Computed values

Q: What does r2SCAN+rVV10 give for the reaction S(surface) + HCl(g) + 1/2 H2(g) → Cl(surface) + H2S(g) on monolayer MoS2, after replacing 5.7 S per nm² by Cl (1.40 nm² cell) (remark: not checked against measurements; a rebuilt layer, which a real surface needn't reach)?
A: The mean ΔE_rxn from zero up to this coverage is 1.48 eV and the mean ΔE_rxn from 2.9 nm⁻² up to this coverage is 1.30 eV.

Q: What does transition-state theory on rev-vdW-DF2//r2SCAN+rVV10 give for the reaction Hf(NEtMe)4 → Hf(NEtMe)3* + NEtMe* (Hf(NEtMe)4 = tetrakis(ethylmethylamido)hafnium) on clean Cu(100) (lateral cell area 1.01 nm², under 10 Pa of gas) (remark: this method missed its lab check on sticking probabilities; crowded by its periodic images)?
A: The Arrhenius activation energy of the reaction from the adsorbed state at 250 °C is 0.52 eV, the log10(k/s⁻¹) from the adsorbed state at 250 °C is 7.4, the log10 of the backward rate constant (s⁻¹) at 250 °C is 3.9 and the log10 of the forward turnover frequency in s⁻¹ at 250 °C, neglecting the reverse reaction is 3.1.

Task: estimate the optB88-vdW//rev-vdW-DF2 result for the reaction IrH(PF3)4* + H* → Ir(PF3)4* + H2* on the Al/Ir-terminated IrAl(110) surface (remark: this method puts whole depositions too far uphill).
Answer: reaction energy for separately adsorbed reactants and products 0.10 eV

Q: What does ωB97M-V/SMD//B3LYP-D4 give for the aqueous cleavage of the Sn-O bond of Sn(OH)3-OIn(OH)2(H2O) (a cluster model of an oxide of In, Ga, Zn or Sn, such as IGZO or ITO) by HF2⁻ (3 further explicit waters, etchant at 1 mol/L, a path on which the metal first binds the new group) (remark: this method missed its lab check; includes the metal's uptake of water; the metal may hold too few waters; forms with a further bridge, which can be much lower, were left out)?
A: The G_rel of the product complex (25 °C, reference: infinitely separated reactants) is -100.7 kJ/mol.

Task: estimate the RPBE + transition-state theory with r2SCAN vibrations result for a single silicon adatom on the silicon-terminated (101) face of ThSi2-structured LaSi2 (bulk-truncated surface) (remark: the same calculation in r2SCAN missed its lab check on pure metals' adatoms; its lowest form is Si vacancy plus 2 × Si adatom; a lower path may exist; another, rearranged cut of this plane is lower; this ideal face wouldn't be stable in equilibrium).
Answer: log10 D_defect (cm²/s) at 300 °C, ∥ [010] -7.9

Task: estimate the r2SCAN+rVV10//rev-vdW-DF2 result for solid Hf(C4H9Se)2(C5H5)2 (C4H9Se has SMILES CC(C)(C)[Se-]) (molecular crystal, space group P41212, 4 formula units per primitive cell, hypothetical packing copied from the Zr analogue) (remark: the same calculation in rev-vdW-DF2 missed its lab check on differences between like compounds).
Answer: electronic sublimation energy (no vibrational corrections) 143.0 kJ/mol and solid-to-gas enthalpy change at 298 K 137.4 kJ/mol

Q: What does binary-encounter-Bethe (BEB) theory on Hartree-Fock orbitals with an ωB97M-V threshold give for gaseous GaF(OH) (name: fluoro(hydroxo)gallium) (remark: not checked against measurements)?
A: The total electron-impact ionization cross section Q_ion(10 eV) is 0.0256 Å², the total electron-impact ionization cross section Q_ion(12 eV) is 0.166 Å², the total electron-impact ionization cross section Q_ion(15 eV) is 0.434 Å², the total electron-impact ionization cross section Q_ion(20 eV) is 1.33 Å², the total electron-impact ionization cross section Q_ion(30 eV) is 2.92 Å² and the total electron-impact ionization cross section Q_ion(50 eV) is 4.55 Å².

Q: What does rev-vdW-DF2 give for Cl/IrSi(011), Si-terminated, axes b < a < c (cell cross-section 1.57 nm^2) (remark: the surface itself rearranges; may be far too high, as forms that rebuild the surface were set aside)?
A: The work function Φ at 12.7 nm⁻² is 5.80 eV, the q_Bader per adsorbate (average, 12.7 nm⁻²) is -0.58 e, the work function Φ at 13.3 nm⁻² is 5.83 eV and the q_Bader per adsorbate (average, 13.3 nm⁻²) is -0.57 e.

Q: What does ωB97M-V//ωB97X-D3(BJ) give for dissociative electron capture by gaseous GaH2Cl to give GaHCl + H⁻ (remark: not checked against measurements)?
A: The thermochemical threshold Eth(0 K) is 2.54 eV.

Task: estimate the rev-vdW-DF2 result for solid Hf(C7H13N2)2(NMe2)2 (C7H13N2 has SMILES CN=C(C)C=C(C)[N-]C) (molecular crystal, space group P21/c, Z = 4 in the primitive cell, hypothetical structure based on the Zr analogue) (remark: this method missed its lab check on differences between like compounds; this functional's sublimation energies depend on the pseudopotentials).
Answer: electronic sublimation energy (no vibrational corrections) 136.9 kJ/mol, enthalpy of sublimation at 298 K, estimated as the static sublimation energy minus 2RT 132.0 kJ/mol, ΔE (crystal → unrelaxed gas-phase molecules) 141.9 kJ/mol and ΔE_relax (isolated molecule, crystal geometry → optimized geometry) -4.9 kJ/mol

Task: estimate the r2SCAN + a Boltzmann size-effect model result for Ti3B4 (Immm) (monocrystalline with (010) top facet, current flow in the plane of that facet and normal to [100], zero surface specularity) (remark: not checked against measurements; its bulk resistivity comes from a calculation that missed its lab check).
Answer: film resistivity ρ at t = 5 nm, T = 295 K 35.4 μΩ-cm, film resistivity ρ at t = 10 nm, T = 295 K 28.1 μΩ-cm and film resistivity ρ at t = 20 nm, T = 295 K 23.9 μΩ-cm

Q: What does r2SCAN+rVV10 give for the reaction C2F3O2* + H* → CHF3 + CO2* at a full inhibitor layer of CF3COOH (bound by CF3COOH + NH2* → C2O2F3* + NH3; 3.4 per nm²) on amorphous Si3N4, surface groups: 4.3 NH2/nm² + 4.3 NH/nm² (simulation cell cross-section 1.16 nm²) (remark: one patch of a glass that a learned potential made; the slab has a lower form)?
A: The dTS(H–C) of the bond formed in the reaction is 1.96 Å, the interatomic C–C distance at the TS for a bond that breaks is 2.39 Å, the dTS(N–H) of the bond cleaved in the reaction is 1.05 Å, the lower bound on ν_imag of the transition state is 467 cm-1 and the zero-point energy (ZPE) correction to the activation barrier is -0.14 eV.

Q: What does r2SCAN-D4//rev-vdW-DF2 give for BiBr3 (solid) (molecular crystal, space group P21/c, Z = 4 in the primitive cell) (remark: the same calculation in rev-vdW-DF2 missed its lab check on differences between like compounds; the crystal's bond lengths may be wrong, to judge by measurements; the molecule's bonding changes as it leaves the crystal)?
A: The electronic sublimation energy (no vibrational corrections) is 115.3 kJ/mol, the solid-to-gas enthalpy change at 298 K is 110.5 kJ/mol and the DFT-D4 dispersion term in the electronic sublimation energy is 39.6 kJ/mol.

Q: What does r2SCAN+rVV10//rev-vdW-DF2 give for the reaction MoO2(acac)2(g) + 1/2 CH3OH(g) → Mo(s) + 4 CH3CHO(g) + 5/2 CO(g) (acac: acetylacetonate) (remark: this method missed its lab check, putting depositions too far uphill)?
A: The electronic energy of reaction is 6.75 eV, the ΔG at 200 °C with each gas at 1 bar is 2.27 eV, the ΔG at 300 °C with each gas at 1 bar is 1.43 eV and the ΔG at 400 °C with each gas at 1 bar is 0.61 eV.

Q: What does PBEsol on r2SCAN geometries give for interstitial Ag in amorphous W4N (relaxation started from the biggest holes in the network, averaged over sites) (remark: the same calculation in r2SCAN missed its lab check; a learned potential made the glass; the glass settled further at some sites; single hops understate the barrier to diffusion)?
A: The energy barrier of the most facile single hop is 2.43 eV and the saddle-point solution energy of the lowest-barrier hop vs. bulk Ag is 4.02 eV.

Task: estimate the LAK on r2SCAN geometries result for an O atom (bonded to 2 In, 1 Ga and 1 Zn; 3.37 Å from the defect) at interstitial H (charge +1; as a hydroxyl; nearest metals In at 2.3 Å, In at 2.5 Å, In at 2.6 Å, Ga at 2.6 Å and In at 3.2 Å) in non-crystalline In–Ga–Zn oxide with [In]:[Ga]:[Zn] = 5:1:3 (remark: such values missed their lab check; a learned potential made the glass).
Answer: oxygen-17 quadrupolar coupling C_Q 3.86 MHz